Simulation summary

LDA predicts that AlAs4BGa2(010) (Cm) (7.7 Å film) has an ionization energy of 5.16 eV.
HSE06 gives a 2D slab of S4Se2Sn3 an ionization energy of 6.79 eV.
HSE06 predicts that a (311)-cut slab of Li2O (about 14 Å thick, with Ag for the outermost Li) has an ionization energy of 5.07 eV.
TASK gives a (010)-cut slab of Cu2S3Si (about 11 Å thick (on the ordered crystal's own axes)) an ionization energy of 4.61 eV.
r2SCAN+D3(BJ)-ATM predicts that BiCa2F(001) (P21/c) (10.3 Å film) has an ionization energy of 4.24 eV.
HSE06@PBE predicts that a sheet of InGaSSe (Cm) (3 layers) (remark: doubtful) has an ionization energy of 5.83 eV.
r2SCAN+rVV10 predicts that MgPb2S2Se(11-20) (P3m1) (4.1 Å film) has an ionization energy of 5.43 eV.
r2SCAN gives a sheet of ZrBrCl (remark: doubtful) an ionization energy of 4.21 eV.
PBEsol predicts that CdMgSSe(100) (Pmn21) (8.3 Å film) has an ionization energy of 6.17 eV.
r2SCAN+D3(BJ)-ATM gives AlAs2Ga5P4(010) (Cm) (11.7 Å film) an ionization energy of 5.51 eV.
r2SCAN gives the (100) surface of Ba2UCuO6 (I4/m) (11.4 Å film) an ionization energy of 4.69 eV.
HSEsol predicts that Cd2Hg2S5Zn(100) (I-4m2) (8.1 Å film) has an ionization energy of 6.33 eV.